| Formula | Symmetry | Theory | Result |
|---|---|---|---|
| Zn5S4Te | Imm2 | PET-OMAD-S+D3(BJ) (machine-learned potential) | formation energy -0.73 eV per atom |
| Li2RaPbSe4 | I-42m | PET-MAD-S 1.6 (machine-learned potential) | bulk modulus 28 GPa |